Calculated properties

Within LDA, Ba2CdIn (Fm-3m) is found to have an atomic volume of 34.5 Å³ per atom.